the gas-phase oxidative addition Ru(CH3)Cp(CO) + Si2H6 → Ru(SiH3)2(CH3)Cp(CO) was studied in PBE0-D3(BJ)//ωB97X-D3(BJ) (remark: the same calculation in ωB97M-V missed its lab check on transition metals' reaction enthalpies), where its enthalpy of reaction at 298 K equals -188.4 kJ/mol. The initial uptake of PCl3 with no inhibitor on bare Si0.5Ge0.5(100), with buckled dimers (p(2×2)) versus amorphous SiO2 with 4.1 OH per nm² (precursor at 10 Pa) was studied in transition-state theory on HSE06-D3(BJ)//r²SCAN+rVV10 (no better than guessing on published processes) (remark: r2SCAN+rVV10 missed its lab check on sticking probabilities; first steps on ideal surfaces, not a film's selectivity; one patch of a glass that a learned potential made; the slab has a lower form; this approach missed its lab check on selectivity; uptake on bare SiGe may be too high), where its log10 of the uptake rate on bare SiGe over that on SiO2 (400 °C) equals 11.0, its log10 of the uptake rate on bare SiGe over that on SiO2 (500 °C) equals 10.0 and its log10 of the uptake rate on bare SiGe over that on SiO2 (600 °C) equals 9.1.